compound; symmetry; method; result
K2ScBO4; I-4; AM05; average electron effective mass 0.50 mₑ
GePtO4; I4_1md; HSE06 hybrid DFT; calculated band gap 2.83 eV
GaAl3As2Bi2; P3m1; r2SCAN meta-GGA; V/N 27.3 Å³ per atom
Sr2NF (strontium nitride fluoride); R-3m; DFT (PBEsol); "softest optical mode frequency at q = 0 (negative if unstable) 106.9 cm⁻¹; mean high-frequency relative permittivity 4.765; average κL at 300 K 2.233 W/m-K; lattice thermal conductivity perpendicular to the c axis at 300 K 2.815 W/m-K; lattice thermal conductivity parallel to c (300 K) 1.068 W/m-K; lattice thermal conductivity (κxx + κyy + κzz)/3 at 300 K with one isotope per element 2.235 W/m-K"